Computed values

We ran AM05 on GaTaO$_{4}$ (space group P2$_{1}$2$_{1}$2) (remark: doubtful: it includes the strain energy of another functional's geometry) and found that its E − E(P2/c ordering) is 44.83 meV/atom. We ran DFT (PBEsol) on ZnWO4 (space group Pnc2) and found that its E − E(P2/c ordering) is 60.54 meV/atom. When InNbO$_{4}$ (space group P2$_{1}$2$_{1}$2) is calculated with RPA@r2SCAN, the E − E(P2/c ordering) is 93.25 meV/atom. We ran DFT (r2SCAN) on ZnWSe$_{4}$ (space group P2$_{1}$2$_{1}$2) (remark: doubtful: it includes the strain energy of another functional's geometry) and found that its E − E(P2/c ordering) is 7.843 meV/atom. We ran DFT (r2SCAN) on Nb$_{2}$AlGa (space group F222) (remark: doubtful) and found that its E − E(P2/c ordering) is -10.64 meV/atom. We ran MACE-MPA-0 (machine-learned potential) on InTaO$_{4}$ (space group C2) and found that its E − E(P2/c ordering) is 41.20 meV/atom. When CoNiAlSi2 (space group P21/m) is calculated with DFT (LDA) (remark: doubtful: it includes the strain energy of another functional's geometry), the E − E(P2/c ordering) is 2.613 meV/atom. We ran DFT (r2SCAN) on Sn$_{3}$GeTe$_{4}$ (space group Fmmm) (remark: doubtful: the cells may differ in a second way, such as a distortion that only some of them made, so their differences needn't come from the stated change) and found that its E − E(P2/c ordering) is 9.388 meV/atom.